DFT results

Within r²SCAN, tetragonal Co2Pd11In3S2 (I4/mmm, no. 139) (remark: the magnetic order is undecided) is found to have a magnetic moment of 0.0 μB/atom.

rhombohedral TiMo6N2S6 (R-3, no. 148) was studied in r²SCAN, where its magnetic moment equals 0.0 μB/atom.

Within r²SCAN, Cr6Pt (I4/mmm) is found to have a magnetic moment of 0.0 μB/atom.

rhombohedral ZnGaMoO4 (R3m, no. 160) was studied in r2SCAN+U, where its magnetic moment equals 0.0 μB/atom.

tetragonal Ca4SnO5 (P4/n, no. 85) was studied in r²SCAN, where its magnetic moment equals 0.0 μB/atom.

rhombohedral NiSc2SbO6 (R3, no. 146) was studied in r2SCAN+U+rVV10, where its magnetic moment equals 0.0 μB/atom.

orthorhombic LaGeNbSe5 (Pnma, no. 62) was studied in r2SCAN+rVV10, where its magnetic moment equals 0.0 μB/atom.

rhombohedral BaY2Mg2C3 (R-3m, no. 166) was studied in r²SCAN (remark: the magnetic order is undecided), where its magnetic moment equals 0.1 μB/atom.

trigonal MgZnSnSb2Te (P3m1, no. 156) was studied in r2SCAN+rVV10, where its magnetic moment equals 0.0 μB/atom.

monoclinic SnTeO4 (P21/c, no. 14) was studied in r2SCAN+rVV10, where its magnetic moment equals 0.0 μB/atom.

orthorhombic LaMoGa (Pnma, no. 62) was studied in r²SCAN, where its magnetic moment equals 0.0 μB/atom.

Within r2SCAN+rVV10, monoclinic Hf3MoAs6 (P21/m, no. 11) is found to have a magnetic moment of 0.0 μB/atom.

Within r2SCAN+U, K2Na2Li2Co2O5 (P42/mnm) is found to have a magnetic moment of 0.0 μB/atom.

tetragonal Mg2NbN3 (P42/mnm, no. 136) was studied in r²SCAN, where its magnetic moment equals 0.0 μB/atom.

Within r2SCAN+rVV10, RhAs4 (P1) is found to have a magnetic moment of 0.0 μB/atom.

MnPt2 (P4/mmm) was studied in r²SCAN, where its magnetic moment equals 0.0 μB/atom.

monoclinic V3Se5 (C2/c, no. 15) was studied in r2SCAN+rVV10, where its magnetic moment equals 0.6 μB/atom.

monoclinic AgGa2ZrO6 (P21/c, no. 14) was studied in r²SCAN, where its magnetic moment equals 0.0 μB/atom.

Within r²SCAN, triclinic NbGa3B2 (P-1, no. 2) is found to have a magnetic moment of 0.0 μB/atom.

orthorhombic BiCuNi2O6 (Pnnm, no. 58) was studied in r2SCAN+U+rVV10, where its magnetic moment equals 0.0 μB/atom.

Within r²SCAN, LaPt2B (P6222) is found to have a magnetic moment of 0.0 μB/atom.

monoclinic Ca6La4Y2O15 (C2/m, no. 12) was studied in r²SCAN, where its magnetic moment equals 0.0 μB/atom.

orthorhombic HfAsSe (Immm, no. 71) was studied in r2SCAN+D4, where its magnetic moment equals 0.0 μB/atom.

Within r2SCAN+rVV10, orthorhombic NiCu2GaP4 (Pmn21, no. 31) is found to have a magnetic moment of 0.0 μB/atom.

hexagonal CuZr2N3 (P-6m2, no. 187) was studied in r²SCAN, where its magnetic moment equals 0.0 μB/atom.

Within r²SCAN, CuZn2O3 (P42/mmc) is found to have a magnetic moment of 0.0 μB/atom.

rhombohedral Pd2HfO5 (R-3m, no. 166) was studied in r²SCAN, where its magnetic moment equals 0.0 μB/atom.

tetragonal PbMnZrO5 (P4/nmm, no. 129) was studied in r2SCAN+U+rVV10, where its magnetic moment equals 0.4 μB/atom.

Be2SiO4 (I-42d) was studied in r²SCAN, where its magnetic moment equals 0.0 μB/atom.

TaNb3C4 (Cmmm) was studied in r²SCAN, where its magnetic moment equals 0.0 μB/atom.

Within r²SCAN, zinc-blende MnSe (F-43m, no. 216) is found to have a magnetic moment of 0.0 μB/atom.

orthorhombic MgWMo2Se6 (Imm2, no. 44) was studied in r2SCAN+rVV10 (remark: the magnetic order is undecided), where its magnetic moment equals 0.1 μB/atom.